compound & system & functional & remark & result \\
\hline
gas-phase reaction MoOF4 + B(OH)(OSiH3)2 → Mo(OB(OSiH3)2)(OH)F4 & second reactant: a molecular model of boron's hydroxyl; surface modeled: silica & PW6B95-D3(BJ)//ωB97X-D3(BJ) (ωB97X-V for some structures) & not checked against measurements & activation enthalpy at 298 K (from separated reactants, singlet path) 105.8 kJ/mol \\
gas-phase reaction between MoO$_2$F$_2$ and SiH$_3$ yielding MoO$_2$F and SiH$_3$F by abstraction & - & PW6B95-D3(BJ)//ωB97X-D3(BJ) & the same calculation in ωB97M-V missed its lab check on activation energies; a far lower saddle may exist & activation enthalpy at 298 K (from separated reactants, doublet path) -18.6 kJ/mol \\
gas-phase reaction Mo(O)HCl2 → MoOCl + HCl & - & ωB97M(2)//PBE0-D3(BJ) & not checked against measurements; the saddle lies below the separated products; the products need a change of spin & activation enthalpy at 298 K (one step) 216.0 kJ/mol \\
gas-phase reaction ScCl3 + H2O → ScCl2(OH) + HCl & - & CCSD(T)//ωB97M-V & not checked against measurements; the saddle lies below the separated products; the reactants first form a complex; a lower saddle may have been missed; the barrier from the reactants' complex may be much higher & activation enthalpy at 298 K (one step, from separated reactants) -35.9 kJ/mol \\
the gas-phase ligand exchange MoF6 + SiH2Cl2 → MoHF5 + SiHCl2F & - & PW6B95-D3(BJ)//ωB97X-D3(BJ) & not checked against measurements & activation enthalpy at 298 K (from separated reactants, singlet path) 72.9 kJ/mol \\
the gas-phase reaction Si(CH3)3(NHSi(CH3)3) + cyclo[OSiH2OSiH2OSiH2OSiH2] → Si(CH3)3(NHSiH2OSiH2OSiH2OSiH2OSi(CH3)3) & second reactant: a molecular model of a siloxane ring of four Si; surface modeled: silica & PW6B95-D3(BJ)//ωB97X-D3(BJ) & not checked against measurements & activation enthalpy at 298 K (from separated reactants, singlet path) 102.8 kJ/mol \\
the gas-phase reaction SiCl3(NHiPr) → SiHCl3 + HN=CMe2 & - & ωB97M-V//PBE0-D3(BJ) & not checked against measurements & activation enthalpy at 298 K (one step) 278.8 kJ/mol; Gibbs energy of activation at 298 K and 1 bar (one step) 282 kJ/mol; Gibbs energy of activation at 500 K and 1 bar (one step) 284 kJ/mol; Gibbs energy of activation at 700 K and 1 bar (one step) 286 kJ/mol \\
gas-phase reaction Ru(dmpd)2 + NH3 → Ru(dmpd)(NH2) + Hdmpd & dmpd: 2,4-dimethylpentadienyl & CCSD(T)//PBE0-D3(BJ) & not checked against measurements; the saddle lies below the separated products; the barrier from the reactants' complex may be much higher & activation enthalpy at 298 K (one step, from separated reactants) 81.4 kJ/mol \\